Q: What does r2SCAN give for Ti4NiZn (space group P4/mmm)?
A: The superconducting gap parameter Δ is 0.088 meV, the λL is 71 nm, the superconducting coherence length is 510 nm, the renormalized Sommerfeld coefficient γ0(1 + λep) is 14 mJ/(K² mol of formula units), the DOS at EF summed over both spin channels is 0.68 per eV per atom and the intraband plasma frequency Ωp is 3.3 eV.

Q: What does r²SCAN+U give for Mn₂Pd₃O₈ (space group C2/m) (at 600 K)?
A: The median phonon group velocity (heat-carrying modes, minimum-κ direction) is 2.8 km/s and the median τ of heat-carrying phonons along the direction of lowest κ is 12 ps.

Task: estimate the r²SCAN+U result for SrNiTeO₆ (space group P312).
Answer: maximum phonon frequency 719 cm-1, highest zone-center longitudinal optical phonon frequency 718 cm-1, average phonon frequency ⟨ω⟩ 400 cm-1, Debye characteristic temperature from the first moment of the phonon spectrum 767 K, largest gap in the phonon spectrum 124 cm-1 and ZPE 74.4 meV atom⁻¹

Q: What does r2SCAN give for Rb2Ca2Si3O9 (space group Pc)?
A: The nb is 1.573, the refractive index n for polarisation along θ = 22° from z, φ = 0° from x is 1.580 and the refractive index n for polarisation along θ = 68° from z, φ = 180° from x is 1.584.